Calculated properties

Ir (iridium) (#225), atomic F adsorbate on the (111)-oriented surface, unreconstructed stepped (332) surface, 12.5 Å wide terraces, close-packed B steps with triangular microfacets, one F at the terrace center every 8.1 Å parallel to the step, each bound to 1 terrace Ir by PBEsol -> height relative to the unrelaxed terrace 1.95 Å, shortest F-Ir interatomic distance 1.95 Å
bare m-HfO2(-111) surface, intact adsorbed TaCl5, surface coverage 0.76 nm⁻² by r2SCAN on r2SCAN+rVV10 geometries -> ΔE_vac (adsorbate-covered minus adsorbate-free surface) 0.75 eV